Simulation summary

compound & system & method & remark & result \\
\hline
otherwise H-covered Si(110) & band of the antisymmetric stretch of H bonded to two Si (one mode per cell) at the reacting site after the step SiH2Cl* → SiH* + HCl(g) (at two bonded surface atoms (Ge-SiH2Cl and Ge-H)), 1.3 nm² cell & DFT-PBEsol & not checked against measurements; the product may have lower forms & integrated IR absorption intensity per cell, polarised along the surface normal 52 km/mol \\
(101)-oriented alpha-cristobalite SiO2 with 4.9 Q3 Si-OH surface sites per nm² & band of the O-C stretch of CH3 bonded to O (mixed with the Hf-O stretch of O bonded to C and Hf; the highest in wavenumber of 3 such; one mode per cell) at the reacting site after the step O-H* + Hf(OMe)4 → O-Hf(OMe)3* + MeOH, supercell cross-section 1.6 nm² & DFT-PBEsol & not checked against measurements; the product may have lower forms; rough, from few k-points & in-plane IR intensity per cell (x + y) 150 km/mol \\